r2SCAN run on half-Heusler LiInGe [F-43m] finished: elastic shear modulus = 41.5 GPa, Young's modulus E = 97.7 GPa, Poisson's coefficient ν = 0.18, crystallographic density Dx = 5.12 g cm⁻³, bulk modulus (K) = 50.4 GPa, universal elastic anisotropy (AU) = 0.07
r2SCAN run on Sr4Mg3Ga [P4/mmm] finished: elastic shear modulus = 15.4 GPa, Young's modulus E = 37.8 GPa, Poisson's coefficient ν = 0.23, crystallographic density Dx = 2.95 g cm⁻³, bulk modulus (K) = 23.3 GPa, universal elastic anisotropy (AU) = 1.5
r2SCAN run on GaZr6N4 [Cmcm] finished: elastic shear modulus = 106 GPa, Young's modulus E = 269 GPa, Poisson's coefficient ν = 0.27, crystallographic density Dx = 7.10 g cm⁻³, bulk modulus (K) = 194 GPa, universal elastic anisotropy (AU) = 0.22
r2SCAN run on CoAsP [P21/c] finished: elastic shear modulus = 122 GPa, Young's modulus E = 292 GPa, Poisson's coefficient ν = 0.19, crystallographic density Dx = 6.46 g cm⁻³, bulk modulus (K) = 156 GPa, universal elastic anisotropy (AU) = 0.59
r2SCAN+rVV10 run on Ca3TeSe2 [Immm] finished: elastic shear modulus = 33.1 GPa, Young's modulus E = 81.0 GPa, Poisson's coefficient ν = 0.22, crystallographic density Dx = 4.03 g cm⁻³, bulk modulus (K) = 48.8 GPa, universal elastic anisotropy (AU) = 0.42
r2SCAN run on Sc2MgPd4Sn [R-3m] finished: elastic shear modulus = 42.6 GPa, Young's modulus E = 115 GPa, Poisson's coefficient ν = 0.35, crystallographic density Dx = 7.97 g cm⁻³, bulk modulus (K) = 124 GPa, universal elastic anisotropy (AU) = 1.1
r2SCAN run on CoGaGe [F-43m] finished: elastic shear modulus = 44.9 GPa, Young's modulus E = 122 GPa, Poisson's coefficient ν = 0.36, crystallographic density Dx = 7.67 g cm⁻³, bulk modulus (K) = 142 GPa, universal elastic anisotropy (AU) = 0.11
r2SCAN+rVV10 run on YInSeS [P-6m2] finished: elastic shear modulus = 25.0 GPa, Young's modulus E = 63.3 GPa, Poisson's coefficient ν = 0.27, crystallographic density Dx = 4.92 g cm⁻³, bulk modulus (K) = 45.5 GPa, universal elastic anisotropy (AU) = 0.04
r2SCAN run on BaSrNi2As4 [Amm2] finished: elastic shear modulus = 27.7 GPa, Young's modulus E = 74.1 GPa, Poisson's coefficient ν = 0.34, crystallographic density Dx = 6.40 g cm⁻³, bulk modulus (K) = 75.3 GPa, universal elastic anisotropy (AU) = 2.6
r2SCAN+rVV10 run on SbBO3 [P2_1/c] finished: elastic shear modulus = 23.8 GPa, Young's modulus E = 58.9 GPa, Poisson's coefficient ν = 0.24, crystallographic density Dx = 4.60 g cm⁻³, bulk modulus (K) = 35.2 GPa, universal elastic anisotropy (AU) = 4.8
r2SCAN run on Ta2VMn [P4/mmm] finished: elastic shear modulus = 94.1 GPa, Young's modulus E = 240 GPa, Poisson's coefficient ν = 0.28, crystallographic density Dx = 12.9 g cm⁻³, bulk modulus (K) = 177 GPa, universal elastic anisotropy (AU) = 0.14
r2SCAN run on Pt5AlSi [P4/mmm] finished: elastic shear modulus = 92.6 GPa, Young's modulus E = 246 GPa, Poisson's coefficient ν = 0.33, crystallographic density Dx = 16.2 g cm⁻³, bulk modulus (K) = 237 GPa, universal elastic anisotropy (AU) = 0.43